DFT results

the first intermediate in the aqueous cleavage of the Si-Si bond of SiF3-Si(SiH3)(GeH3)2 (a cluster model of SiGe) by F⁻, 3 further explicit waters, etchant at 1 mol/L, associative path; at this point: adduct; B3LYP-D4/C-PCM; Si–Si distance to the leaving group: 2.347 angstrom
the intermediate in the aqueous oxidation of the Si-Si bond of SiF3-SiH2PH2 (a cluster model of phosphorus-doped silicon) by HO2⁻, 3 further explicit waters, etchant at 1 mol/L, multistep oxidation; at this point: adduct; B3LYP-D4/C-PCM; Si–Si distance to the leaving group: 2.358 angstrom; new Si–O bond length: 1.772 angstrom; entering group–reaction centre–leaving group bond angle: 85 degrees
second intermediate in the aqueous cleavage of the Si-Si bond of Si(OH)F-Si on an edge of a ten-atom cage cut from silicon and capped with H, as on a (100) face (a cluster model of silicon) by acid hydrolysis with H3O⁺, 3 further explicit waters, etchant at 1 mol/L, associative path; at this point: adduct; B3LYP-D4/C-PCM; Si–Si distance to the leaving group: 2.459 angstrom
second transition state in the aqueous cleavage of the Si-Si bond of SiF3-SiH2PH2 (a cluster model of phosphorus-doped silicon) by OH⁻, 3 further explicit waters, etchant at 1 mol/L, associative path; at this point: Si-Si breaks; B3LYP-D4/C-PCM; Si–Si distance to the leaving group: 3.183 angstrom; magnitude of the imaginary vibrational frequency: 148 cm⁻¹